SevenNet-l3i5 (machine-learned potential) predicts that HfTa2TiN2 [Pm] has a lowest ω_opt(Γ) (< 0 if imaginary) of 79.24 cm-1.
DFT-r2SCAN predicts that Ga2Al2P3Sb [R3m] has a lowest ω_opt(Γ) (< 0 if imaginary) of 54.37 cm-1, a directionally averaged lattice thermal conductivity κ_L at 300 K of 23.21 W m⁻¹ K⁻¹, a phonon thermal conductivity κ_ph in the plane normal to c at 300 K of 27.41 W m⁻¹ K⁻¹ and an average lattice thermal conductivity of the isotopically pure crystal at 300 K of 23.83 W m⁻¹ K⁻¹.
DFT-PBEsol predicts that K3NaSe4O10 [Pm] has a lowest ω_opt(Γ) (< 0 if imaginary) of -86.02 cm-1, an average high-frequency dielectric constant of 3.086 and a long-wavelength refractive index n_∞ averaged over polarisation directions of 1.757.
PET-OMat-S (machine-learned potential) gives KGaTe2 [I-42d] a lowest ω_opt(Γ) (< 0 if imaginary) of 19.00 cm-1.
HISS gives CuAl [Pm-3m] (+2.4% isotropic strain within the (001) plane) a lowest ω_opt(Γ) (< 0 if imaginary) of 246.7 cm-1.
DFT-HSE06 gives ZrV2O4 [Imma] a lowest ω_opt(Γ) (< 0 if imaginary) of 59.95 cm-1.
DFT-PBEsol predicts that ordered InSe0.5S0.5 [R3m] (fixed Y2SeS cell) has a lowest ω_opt(Γ) (< 0 if imaginary) of 81.45 cm-1.
BEEF-vdW predicts that RuO4 [C2/c] (external pressure of 1.5 GPa) has a lowest ω_opt(Γ) (< 0 if imaginary) of 46.85 cm-1.